Calculated properties

* Cu2ScZr2 (space group P4/mbm): r2SCAN ħω_p 2.31 eV, root-mean-square Fermi velocity 1.93 ×10⁵ m/s, resistivity–mean free path product (ρλ) 19.6 ×10⁻¹⁶ Ω m², minimum unscreened plasma frequency 2.11 eV, maximum plasma energy ħω_p 2.66 eV, resistivity × MFP along the best axis 14.5 ×10⁻¹⁶ Ω m²
* GeLa8S4Se3 (space group R-3m): r²SCAN+rVV10 ħω_p 3.18 eV, root-mean-square Fermi velocity 4.91 ×10⁵ m/s, resistivity–mean free path product (ρλ) 25.5 ×10⁻¹⁶ Ω m², minimum unscreened plasma frequency 2.98 eV, maximum plasma energy ħω_p 3.27 eV, resistivity × MFP along the best axis 24.2 ×10⁻¹⁶ Ω m²
* Ir2Si2U (space group I4/mmm): r2SCAN ħω_p 2.52 eV, root-mean-square Fermi velocity 3.28 ×10⁵ m/s, resistivity–mean free path product (ρλ) 26.9 ×10⁻¹⁶ Ω m², minimum unscreened plasma frequency 1.54 eV, maximum plasma energy ħω_p 2.89 eV, resistivity × MFP along the best axis 20.9 ×10⁻¹⁶ Ω m²
* Ag4Ga2La3 (space group C2/m): r2SCAN ħω_p 3.42 eV, root-mean-square Fermi velocity 3.55 ×10⁵ m/s, resistivity–mean free path product (ρλ) 16.9 ×10⁻¹⁶ Ω m², minimum unscreened plasma frequency 2.85 eV, maximum plasma energy ħω_p 3.92 eV, resistivity × MFP along the best axis 13.6 ×10⁻¹⁶ Ω m²